With RPBE, we obtain for a 6-atom Al cluster on Ru(0001), with a full layer of H in fcc hollows (most stable structure located, not reacted with the substrate) (remark: the same calculation in r2SCAN+rVV10 missed its lab check; a larger cell may hold a lower, longer shape; rests on an intact structure that is metastable against reacting with the surface) a −E_form per atom of the adsorbed cluster, relative to isolated adatoms (positive = stable) of 0.52 eV, a single-atom removal energy, referenced to an isolated adatom on the surface of 0.67 eV, an energy per metal atom referenced to the bulk phase of the metal of 0.30 eV, an average binding energy per atom of the supported cluster, free-atom reference (positive = bound) of 2.86 eV, an energy required to break up into separate 4- and 2-atom clusters on the surface of 0.56 eV and an energy required to break up into separate 3- and 3-atom clusters on the surface of 0.40 eV.